Computed values

Crystal  Case  Method  Remark  Result
solid Zr(C7H13N2)2(NEt2)2 (C7H13N2 has SMILES CN=C(C)C=C(C)[N-]C)  molecular crystal, space group P21/c, 4 formula units per primitive cell  r²SCAN+rVV10//rev-vdW-DF2  the same calculation in rev-vdW-DF2 missed its lab check on differences between like compounds  sublimation energy excluding zero-point and thermal contributions 154.1 kJ/mol; estimated sublimation enthalpy ΔH_sub at 298 K (static ΔE_sub − 2RT) 149.2 kJ/mol
solid Zr(C14H20OSi2)Br2 (C14H20OSi2 has SMILES C[Si](C)(O[Si](C)(C)[c-]1cccc1)[c-]1cccc1)  crystalline molecular solid, P21/c symmetry, primitive-cell Z = 4  r²SCAN+rVV10//rev-vdW-DF2  the same calculation in rev-vdW-DF2 missed its lab check on differences between like compounds  sublimation energy excluding zero-point and thermal contributions 144.2 kJ/mol; estimated sublimation enthalpy ΔH_sub at 298 K (static ΔE_sub − 2RT) 139.2 kJ/mol
solid Al(C12H28NSi2)2(Me) (C12H28NSi2 has SMILES CC(C)(C)C(=C[Si](C)(C)C)[N-][Si](C)(C)C)  molecular crystal, space group P21/c, 4 formula units per primitive cell  rev-vdW-DF2  this method missed its lab check on differences between like compounds; this functional's sublimation energies depend on the pseudopotentials  sublimation energy excluding zero-point and thermal contributions 148.4 kJ/mol; estimated sublimation enthalpy ΔH_sub at 298 K (static ΔE_sub − 2RT) 143.4 kJ/mol; negative of the intermolecular contribution to the lattice energy (−U_inter) 155.6 kJ/mol; energy change upon gas-phase geometry optimization of a molecule extracted from the crystal -7.2 kJ/mol
sublimation Cu2(C10H21N2)2(s) → Cu2(C10H21N2)2(g) (C10H21N2 has SMILES CCC(C)N=C(C)[N-]C(C)CC)  molecular crystal, SG C2/c, 2 f.u./primitive cell, disordered structure treated as ordered  rev-vdW-DF2  this method missed its lab check on differences between like compounds; the crystal's structure is less sure, from a coarse mesh; this functional's sublimation energies depend on the pseudopotentials  sublimation energy excluding zero-point and thermal contributions 137.6 kJ/mol; molar enthalpy of sublimation at T = 298 K 136.9 kJ/mol; negative of the intermolecular contribution to the lattice energy (−U_inter) 151.9 kJ/mol; energy change upon gas-phase geometry optimization of a molecule extracted from the crystal -14.4 kJ/mol
the sublimation Zn2(C5H11N2)4(s) → Zn2(C5H11N2)4(g) (C5H11N2 has SMILES C=C(C)[N-]N(C)C)  molecular crystal, space group P21, 2 formula units per primitive cell  r²SCAN-D4//rev-vdW-DF2  the same calculation in rev-vdW-DF2 missed its lab check on differences between like compounds  sublimation energy excluding zero-point and thermal contributions 133.9 kJ/mol; estimated sublimation enthalpy ΔH_sub at 298 K (static ΔE_sub − 2RT) 128.9 kJ/mol; D4 dispersion contribution to the static sublimation energy 92.4 kJ/mol
solid Co(C6H10)(C5H5) (C6H10 has SMILES C=CCCC=C)  molecular crystal, space group Pc, 2 formula units per primitive cell, an ordered model of a disordered crystal  rev-vdW-DF2  this method missed its lab check on differences between like compounds; this functional's sublimation energies depend on the pseudopotentials  sublimation energy excluding zero-point and thermal contributions 89.6 kJ/mol; estimated sublimation enthalpy ΔH_sub at 298 K (static ΔE_sub − 2RT) 84.6 kJ/mol; negative of the intermolecular contribution to the lattice energy (−U_inter) 90.9 kJ/mol; energy change upon gas-phase geometry optimization of a molecule extracted from the crystal -1.3 kJ/mol
the sublimation 1/2 Ga2(C5H9O2)2(Et)4(s) → GaC9H19O2(g) (C5H9O2 has SMILES [O-]CC1CCCO1)  molecular crystal, space group P21/c, 4 formula units per primitive cell, hypothetical packing copied from the Al analogue  r²SCAN+rVV10//rev-vdW-DF2  the same calculation in rev-vdW-DF2 missed its lab check on differences between like compounds  sublimation energy excluding zero-point and thermal contributions 138.8 kJ/mol; estimated sublimation enthalpy ΔH_sub at 298 K (static ΔE_sub − 2RT) 133.8 kJ/mol
sublimation Zn2(C8H18NO)2(Et)2(s) → Zn2(C8H18NO)2(Et)2(g) (C8H18NO has SMILES CC(CC(C)(C)[O-])N(C)C)  P-1 molecular crystal with 1 formula unit in the primitive unit cell  r²SCAN-D4//rev-vdW-DF2  the same calculation in rev-vdW-DF2 missed its lab check on differences between like compounds  sublimation energy excluding zero-point and thermal contributions 125.7 kJ/mol; molar enthalpy of sublimation at T = 298 K 122.2 kJ/mol; D4 dispersion contribution to the static sublimation energy 85.4 kJ/mol